| compound | case | method | remark | charge state stable throughout the band gap of Al<sub>0.25</sub>Ga<sub>0.75</sub>N [e] |
|---|---|---|---|---|
| Ga dangling bond with three N back-bonds plus an added H atom near the interface between SiO<sub>2</sub> and the polar faces of Al<sub>0.25</sub>Ga<sub>0.75</sub>N | in the Al<sub>0.25</sub>Ga<sub>0.75</sub>N layer, 0.6 Å from its metal-polar (0001) boundary with SiO<sub>2</sub> (interface 1) | HISS | one site in one model; shallow levels aren't counted; a lower structure may be missing; a form with H as a separate proton is probably lower | 0.00 |